{"formula": "UCa2K3Te6", "sg": "C2/m, No. 12", "xc": "r2SCAN+rVV10 shifted to the HSE06 gap", "long-wavelength refractive index": 2.52, "high-frequency dielectric constant": 6.37, "index of refraction n for 589 nm light": 2.48, "birefringence in the long-wavelength limit": 0.167, "double refraction for 589 nm light": 0.323, "E_onset (direct absorption, α = 1/μm) [eV]": 1.64}
{"formula": "C13H13N3OS", "sg": "P2_1, No. 4", "xc": "r2SCAN+rVV10 shifted to the HSE06 gap", "long-wavelength refractive index": 1.98, "high-frequency dielectric constant": 3.90, "index of refraction n for 589 nm light": 2.14, "birefringence in the long-wavelength limit": 0.565, "double refraction for 589 nm light": 0.749, "Abbe's number": 5.8}